DFT (r2SCAN) predicts that the (11-21) surface of MgO5Zn4 (P3m1) (remark: may be polar) has a surface energy γ of 1.4 J/m^2. the study of a defect (r2SCAN, against HSE06's band edges) predicts that a H interstitial in AsCd2Ge2P3 (C2) has a ΔE_f of the defect at midgap under optimal growth conditions for its formation of 1.34 eV. hybrid DFT (HSE06) gives O4SnZr (P2/c) a calculated direct band gap of 5.41 eV and a calculated E_gap with SO coupling of 5.25 eV. r2SCAN+rVV10 predicts that a Ne interstitial in BeHg4Se5 (I-4) has a binding energy of a single interstitial Ne atom of -0.58 eV, an effective volume of one added neon atom of 7.3 Å³ and a change in total cell magnetisation on addition of one neon atom of 0.00 μB. HSEsol gives CoO32Se8Te7 (P1) (remark: the magnetic order is undecided) a maximum magnetic moment on an individual atom of 3.00 μB and a saturation magnetic polarisation J_s of 0.08 T. DFT (r2SCAN) gives the (101) surface of Ti4BN2 (C2/m) an electron work function of 3.8 eV. DFT (r2SCAN) predicts that the (102) surface of Ga2TbZn2 (I4/mmm) has a surface energy γ of 1.3 J/m^2. DD-r2SCANH with spin-orbit coupling predicts that pyrite-type CdSe2 (Pa-3) has an excess of the smallest direct bandgap over the fundamental bandgap at the DD-r2SCANH level of 0.23 eV. DFT (r2SCAN) predicts that Mg2MnPd5 (Pbam) has a heat of formation of -0.6 eV/atom. DFT (PBEsol) predicts that the (100) surface of Ga9Lu3Pd2 (Immm) has an electron work function of 4.3 eV. DFT (r2SCAN) gives Ag8In8OTe15 (C2) a volume of 33 Å³/atom. DFT (r2SCAN) gives Al2CdPt (Cmcm) a volume of 18 Å³/atom.